Computed values

| compound | symmetry | system | theory | remark | result |
|---|---|---|---|---|---|
| Mn9InGa2 | #189 | - | DFT (PBEsol) | doubtful | formation energy from the elements 0.14 eV/atom |
| ScTaRuFe(110) slab | #99 | 8.7 Å thin film | DFT (PBEsol) | - | workfunction 4.39 eV |
| TiPtSi2 | Pmn21 | (100) surface, 4.0 Å film | DFT (PBE) | - | density of states N(E) averaged over approximately EF ± 0.2 eV 0.606 states/eV per atom |
| PtCu | #99 | - | DFT-LDA | - | computed band gap Eg 0.00 eV |